Computed values

According to optPBE-vdW, Ca2InZn2 [P4/mbm, No. 127] has a density of states N(E) averaged over approximately EF ± 0.4 eV of 0.602 states/eV per atom. According to OFR2, Ca2IrZn6 [P-3m1, No. 164] has a density of states N(E) averaged over approximately EF ± 0.4 eV of 0.372 states/eV per atom. At the r2SCAN+rVV10 level, a neutral Sc interstitial in Br6MgSc2 [C2/m, No. 12] (27 atoms per supercell) shows a density of states N(E) averaged over approximately EF ± 0.4 eV of 0.440 states/eV per atom. At the HSE06 level, Al9Ga14InN15P9 [P31m, No. 157] shows a density of states N(E) averaged over approximately EF ± 0.4 eV of 0.042 states/eV per atom.